DFT results

We ran ωB97X-D3(BJ) on the gas-phase protolysis Pt(CH3)3Cp + HCl → Pt(CH3)3Cl + CpH and found that its length of the newly formed Pt–Cl bond in the first product is 2.33 Å, its MBO of the newly formed Pt–Cl bond in product 1 is 0.75, its Hirshfeld stockholder charge on the first product's platinum atom is 0.52 e, its r(H–C) for the bond formed in the second product is 1.11 Å and its Mayer bond order of the new H-C bond in the second product is 0.92.

When an O atom (bonded to 2 Ga and 1 Zn; 3.50 Å from the defect) at an O vacancy holding two H (charge +2; as one H on metal and a hydroxyl; the missing O was bonded to 1 Ga and 3 Zn; nearest metals Zn at 1.8 Å, Zn at 1.9 Å, Ga at 2.2 Å, Zn at 2.9 Å and Ga at 3.3 Å) in amorphous 1:3:2 indium-gallium-zinc oxide is calculated with r2SCAN (remark: such values missed their lab check; a learned potential made the glass), the NQCC C_Q for ¹⁷O is -4.15 MHz and the quadrupole asymmetry parameter η is 0.69.

We ran r2SCAN+rVV10 on a Si dangling bond (backed by three C) near the interface of SiO2 on 4H-SiC(11-20) (0.8 Å into the 4H-SiC from interface 1, total charge 0, reaction: Si-H + H2O → Si-OH + H2) (remark: one path at one site in one model; the reactants have a lower arrangement; the products have a lower arrangement; not checked against measurements) and found that its EFS − EIS is 1.20 eV.

We ran r2SCAN on r2SCAN+rVV10 geometries on a C atom (bonded to 3 H and C) of intact adsorbed BuPO3H2 on amorphous SiO2 with 4.1 F per nm² (coverage 0.69 per nm²) (remark: one small patch, and a learned potential made the glass; the surface is metastable, as it has a lower form) and found that its ground-state Bader charge of C is 0.02 e, its final-state Bader charge of C, including the core-hole charge is -1.08 e and its Bader electrons gained by the adsorbate upon core-hole creation (overestimates the charge transfer) is 0.05.